Simulation summary

When a perovskite SrTiO3 supercell of 4 formula units with 1 Ti replaced by Zn and another 2 by Ta (most favorable arrangement found, cell and ions relaxed, space group P1, pseudo-cubic axes with a ≤ b ≤ c, monodomain fixed-strain response at 0 K) is calculated with DFT (PBEsol) (remark: the same calculation in r2SCAN+rVV10 missed its lab check; a very soft mode makes the permittivity uncertain along one axis; functionals disagree over twofold along one direction; functionals disagree on whether it's polar; the cell is polar, so this may be a frozen ferroelectric's response; omits the quantum motion that keeps real SrTiO3 non-polar), the mean static permittivity is 262, the static permittivity along a is 340, the static permittivity along b is 168 and the static permittivity along c is 277.
When tetragonal (P42/nmc) ZrO2 with uncompensated vacancies on 1.56% of the O sites (clamped to the polar phase's (111) plane at +2% biaxial strain, in its own lowest orientation, Zr32O63 cell) is calculated with DFT (r2SCAN) (remark: the same calculation in r2SCAN+rVV10 missed its lab check; the tetragonal cell is distorted, and is tetragonal only on average; functionals disagree widely), the mean static permittivity (at fixed strain) is 40.0, the static permittivity normal to the film (at fixed strain, with its fourfold axis at about 55° to the film's normal) is 30.1, the lowest principal static permittivity (at fixed strain) is 18.6, the middle principal static permittivity (at fixed strain) is 36.8 and the highest principal static permittivity (at fixed strain) is 64.7.
When vacancy-compensated N-doped tetragonal HfO2 (P42/nmc), with N on 9.38% of anion sites and vacancies on 4.69% of O sites (fully relaxed Hf32O55N6 supercell) is calculated with hybrid DFT (HSE06) (remark: the same calculation in r2SCAN+rVV10 missed its lab check; the tetragonal cell is distorted, and is tetragonal only on average; the cell is held, and may deform if free; functionals disagree widely), the mean static permittivity (at fixed strain) is 31.7, the lowest principal static permittivity (at fixed strain) is 22.0, the middle principal static permittivity (at fixed strain) is 29.0 and the highest principal static permittivity (at fixed strain) is 43.9.
When HfO2 (polar orthorhombic, No. 29) doped with Ta on 3.12% of cation sites and N on 1.56% of anion sites (fully relaxed, single Hf31TaO63N SQS) is calculated with DFT (LDA), the mean static permittivity (at fixed strain) is 21.5, the static permittivity along the long axis a (at fixed strain) is 19.3, the static permittivity along b (at fixed strain) is 23.8 and the static permittivity along the polar axis c (at fixed strain) is 21.4.
When TiO2 (rutile phase, 8-f.u. supercell, 4 Ti replaced with Hf) (one quasi-random Cm cell relaxed to zero stress and then held at fixed strain, undistorted rutile axes a ≤ b, single domain at 0 K) is calculated with r2SCAN+rVV10 with PBEsol's Born charges and ε∞ (remark: this method missed its lab check; the cell is polar, so this may be a frozen ferroelectric's response; undoped rutile TiO2 comes out much too soft), the mean static permittivity is 68.5, the static permittivity along a is 51.9, the static permittivity along b is 51.9 and the static permittivity along c is 102.
When polar orthorhombic (Pca21) HfO2 with Zr on 50% of the cation sites, with the dopants filling adjacent cation planes in turn, normal to the polar phase's b axis (stress-free, Hf16Zr16O64 cell) is calculated with DFT (r2SCAN), the mean static permittivity (at fixed strain) is 23.7, the static permittivity along the long axis a (at fixed strain) is 20.5, the static permittivity along b (at fixed strain) is 25.8 and the static permittivity along the polar axis c (at fixed strain) is 24.7.
We ran r2SCAN+rVV10 with PBEsol's Born charges and ε∞ on rutile TiO2 with 2 Y for Ti and 1 O vacancy in 8 formula units (lowest arrangement found, (001) film at 0% biaxial strain, space group Imm2, the ideal rutile cell's axes a ≤ b, single domain at 0 K and fixed strain) (remark: this method missed its lab check; undoped rutile TiO2 comes out much too soft) and found that its mean static permittivity is 34.4, its static permittivity normal to the film is 44.5, its static permittivity along a is 29.3, its static permittivity along b is 29.3 and its static permittivity along c is 44.5.
We ran r2SCAN+rVV10 on t-ZrO2 (space group P42/nmc) co-doped with 12.5% Y and 6.25% Ge on cation sites plus 3.12% compensating V_O per O site (fully relaxed, single Zr26Y4Ge2O62 SQS) (remark: this method missed its lab check) and found that its mean static permittivity (at fixed strain) is 33.8, its lowest principal static permittivity (at fixed strain) is 27.3, its middle principal static permittivity (at fixed strain) is 34.6 and its highest principal static permittivity (at fixed strain) is 39.6.
When monoclinic (P21/c) Hf0.5Zr0.5O2 with Lu on 6.25% of the cation sites and compensating vacancies on 1.56% of the O sites (stress-free, one quasi-random Hf15Zr15Lu2O63 cell) is calculated with DFT (PBEsol), the mean static permittivity (at fixed strain) is 19.1, the lowest principal static permittivity (at fixed strain) is 16.0, the middle principal static permittivity (at fixed strain) is 19.9 and the highest principal static permittivity (at fixed strain) is 21.4.
We ran r2SCAN+rVV10 on tetragonal (P42/nmc) Hf0.5Zr0.5O2 with Ca on 6.25% of the cation sites and compensating vacancies on 3.12% of the O sites (clamped to the polar phase's (001) plane at +2% biaxial strain, in its own lowest orientation, one quasi-random Hf15Zr15Ca2O62 cell) (remark: this method missed its lab check; the tetragonal cell is distorted, and is tetragonal only on average) and found that its mean static permittivity (at fixed strain) is 33.2, its static permittivity normal to the film (at fixed strain, with its fourfold axis in the film's plane) is 39.7, its lowest principal static permittivity (at fixed strain) is 24.1, its middle principal static permittivity (at fixed strain) is 31.6 and its highest principal static permittivity (at fixed strain) is 44.0.
We ran DFT (LDA) on polar o-HfO2 co-doped on the cation sublattice with Al (12.5%) and Ta (12.5%) (fully relaxed, single Hf24Al4Ta4O64 SQS) and found that its mean static permittivity (at fixed strain) is 22.7, its static permittivity along the long axis a (at fixed strain) is 19.1, its static permittivity along b (at fixed strain) is 25.0 and its static permittivity along the polar axis c (at fixed strain) is 24.1.
When perovskite CaTiO3 ((001) film clamped to the lattice of LaNiO3, space group P21/m, pseudocubic axes a ≤ b, single domain at 0 K and fixed strain) is calculated with DFT (LDA) (remark: the same calculation in r2SCAN+rVV10 missed its lab check; functionals disagree over twofold along one direction; r2SCAN+rVV10 overestimates undoped CaTiO3's permittivity), the mean static permittivity is 179, the static permittivity normal to the film is 229, the static permittivity along a is 150, the static permittivity along b is 160 and the static permittivity along c is 229.